## ZrO2 [P42/nmc], interstitial Pt, with the pure elements as reservoirs
DFT-HSE06 results
remark: a lower state may be missing; an unsure finite-size correction; a hybrid suits this metal reservoir poorly; not checked against measurements
formation energy in the +5 charge state with the Fermi level at the valence band maximum: -7.09 eV